First-principles data

Formula	Space group	Method	Result
Pb4Sn11MoTe16(010) slab	I4/mmm	r2SCAN+rVV10	γ_surf 0.42 J m-2
Ba24TiMo7O48	P1	DFT (r2SCAN)	mass density 6.12 g/cm³; energy relative to competing phases 25 meV atom⁻¹; cohesive energy per atom 5.67 eV atom⁻¹
Li2Mn2O3	R-3m	r2SCAN+U	mass density 4.21 g/cm³; energy relative to competing phases 5 meV atom⁻¹
InGeTe3	P-31m	DD-RSH-CAM with spin-orbit coupling	theoretical excess of the smallest direct bandgap over the fundamental bandgap at the DD-RSH-CAM level 0.14 eV
monazite-type CaSeO4	-	DFT (r2SCAN)	bulk elastic modulus 70 GPa
Cu5In	P-62m	DFT (r2SCAN)	formation enthalpy 0.01 eV atom⁻¹
Na6LiBa2	P-3m1	r2SCAN+rVV10	mass density 1.83 g/cm³; energy relative to competing phases 28 meV atom⁻¹; cohesive energy per atom 1.41 eV atom⁻¹; electronic DOS g(E_F) 0.52 per eV per atom
ThHfN2(10-14) slab	R-3m	the study of adsorption in HSE06 (starting from r2SCAN's structures)	E_ads(O) from HSE06 -2.082 eV